Computed values

formula; space group; system; method; mean NN distance [Å]; film thickness measured between the outermost atomic centers [Å]; minimum distance between any two atoms [Å]
CuInSe₂; R3m; (112̄0)-oriented surface, 6.1-Å-thick slab; PBEsol; 2.413; 4.508; 2.316
fluorite-type CoSi₂; -; (110)-oriented surface, 5.7-Å-thick slab; PBE; 2.298; 3.811; 2.282
HfCoSi; F4̄3m; (110)-oriented surface, 4.0-Å-thick slab; PBEsol; 2.278; 2.229; 2.259
CoAgAs2; P-3m1; (11-20) surface, 7.6 Å film; PBE; 2.404; 5.821; 2.291